Simulation summary

HSE06 + spin-orbit coupling run on hexagonal scandium indium oxide (ScInO3) (space group P63/mmc), holes finished: S at carrier concentration 1e+18 cm⁻³ and T = 300 K = 792 uV/K, S at carrier concentration 1e+19 cm⁻³ and T = 300 K = 594 uV/K, S at carrier concentration 1e+20 cm⁻³ and T = 300 K = 397 uV/K, S at carrier concentration 1e+21 cm⁻³ and T = 300 K = 214 uV/K
r²SCAN + spin-orbit coupling run on monoclinic CrRhPt intermetallic (space group C2/m) finished: local orbital moment on Cr with [−0.02 1 −0.61] as the spin quantisation axis = 0.053 Bohr magnetons, local orbital moment on Rh with [−0.02 1 −0.61] as the spin quantisation axis = 0.007 Bohr magnetons, local orbital moment on Cr with [−0.07 1 0.39] as the spin quantisation axis = 0.046 Bohr magnetons, local orbital moment on Rh with [−0.07 1 0.39] as the spin quantisation axis = 0.006 Bohr magnetons